With r2SCAN+SOC, we obtain for monoclinic Sr<sub>19</sub>LaPd<sub>8</sub>In<sub>4</sub> (Cm, monoclinic) a density of states within about 0.4 eV of the Fermi level of 0.545 states/eV per atom.
With HSE06, we obtain for a (101)-cut slab of Ti<sub>4</sub>PtZn (about 9 Å thick, with Hf for the outermost Ti) a work function of 3.07 eV.
With PET-OMAD-S (machine-learned potential), we obtain for lead on the magnesium site in orthorhombic Ba<sub>4</sub>Mg<sub>3</sub> (Cmmm, orthorhombic) (1 in 12) a substitution energy of -0.97 eV.
Calculations on the (110) L10 PdCd surface (10.6 Å film) with r2SCAN+rVV10 yield a work function of 4.29 eV.
With r2SCAN, we obtain for monoclinic TaSn<sub>3</sub>S<sub>8</sub> (C2/m, monoclinic) a calculated band gap of 0.00 eV.
With HSEsol, we obtain for the (111) cubic rubidium hexaiodopalladate surface (12.8 Å film) a calculated smallest direct gap of 0.840 eV.
Calculations on tetragonal Y<sub>2</sub>IrIn (P4/mmm, tetragonal) with r2SCAN yield a lattice constant a of 3.437 Å and a lattice constant c of 7.914 Å.
With HISS, we obtain for the (100) monoclinic ZrHgS<sub>2</sub> surface (C2/c, monoclinic) (6.2 Å film) an ionization potential of 5.97 eV.